First-principles data

Task: estimate the strained cells' levels (r²SCAN, without spin-orbit coupling) result for hexagonal Li2O2.
Answer: electrons' deformation potential 4.1 eV